Simulation summary

| Formula | Space group | Method | Number of electrons in occupied 4p states per Ga atom | Gallium 4p band centre (filled states only, Fermi level at zero) [eV] |
|---|---|---|---|---|
| Ca2NiRh3Ga4 | P-4m2 | r²SCAN | 2.3 | -3.04 |